{"formula": "Re4VTa5", "sg": "P4/mmm, No. 123", "case": "spin-orbit: if heavy", "xc": "the Boltzmann equation for a metal (on r²SCAN's electron-phonon coupling, with PBEsol's spin-orbit correction)", "ρph(300 K) from r2SCAN with any SOC correction [μΩ-cm]": 4.70, "minimum eigenvalue of the electron-phonon resistivity tensor ρe-ph at 300 K [μΩ-cm]": 3.93, "maximum-to-minimum directional resistivity ratio": 1.97, "electron λ_mfp (300 K, r2SCAN, any SOC correction applied) [nm]": 38.3, "Drude relaxation time at 300 K (r2SCAN, with any spin-orbit correction) [fs]": 46.4, "300 K resistivity of 8-nm-wide square nanowires from r2SCAN, corrected for spin-orbit interaction where applicable [μΩ-cm]": 23.6}
{"formula": "K2Sc2Se3", "sg": "R-3m", "case": "spin-orbit: if heavy", "xc": "phonons alone in r²SCAN, at 300 K", "ρph(300 K) from r2SCAN with any SOC correction [μΩ-cm]": 25.45, "electron λ_mfp (300 K, r2SCAN, any SOC correction applied) [nm]": 27.3}
{"formula": "PdCuAl3", "sg": "Cmcm", "case": "spin-orbit: if heavy", "xc": "phonons alone in r²SCAN, at 300 K", "ρph(300 K) from r2SCAN with any SOC correction [μΩ-cm]": 8.19, "electron λ_mfp (300 K, r2SCAN, any SOC correction applied) [nm]": 21.3}
{"formula": "ZrGe", "sg": "Cmcm", "case": "spin-orbit: if heavy", "xc": "phonons alone in r²SCAN, at 300 K", "ρph(300 K) from r2SCAN with any SOC correction [μΩ-cm]": 25.82, "electron λ_mfp (300 K, r2SCAN, any SOC correction applied) [nm]": 10.5}
{"formula": "ScGeSe", "sg": "P4/nmm", "case": "spin-orbit: if heavy", "xc": "phonons alone in r²SCAN, at 300 K", "ρph(300 K) from r2SCAN with any SOC correction [μΩ-cm]": 24.46, "electron λ_mfp (300 K, r2SCAN, any SOC correction applied) [nm]": 6.7}
{"formula": "Sc2Mg12N3", "sg": "R-3m", "case": "spin-orbit: if heavy", "xc": "phonons alone in r²SCAN, at 300 K", "ρph(300 K) from r2SCAN with any SOC correction [μΩ-cm]": 10.86, "electron λ_mfp (300 K, r2SCAN, any SOC correction applied) [nm]": 17.7}
{"formula": "Y4Rh3", "sg": "R-3m", "case": "spin-orbit: if heavy", "xc": "phonons alone in r²SCAN, at 300 K", "ρph(300 K) from r2SCAN with any SOC correction [μΩ-cm]": 22.56, "electron λ_mfp (300 K, r2SCAN, any SOC correction applied) [nm]": 8.7}
{"formula": "L10 CdPd", "case": "spin-orbit: if heavy", "xc": "phonons alone in r²SCAN, at 300 K", "ρph(300 K) from r2SCAN with any SOC correction [μΩ-cm]": 3.27, "electron λ_mfp (300 K, r2SCAN, any SOC correction applied) [nm]": 38.0}